DFT results

1. ordered InSb0.25As0.75 in P-43m: PBE+D3(BJ) alloy formation enthalpy from the F-43m parent compounds InSb and InAs 17.13 meV atom⁻¹
2. ordered InSb0.5As0.5 in P-4m2: LDA (remark: doubtful: it includes the strain energy of another functional's geometry) alloy formation enthalpy from the F-43m parent compounds InSb and InAs 21.40 meV atom⁻¹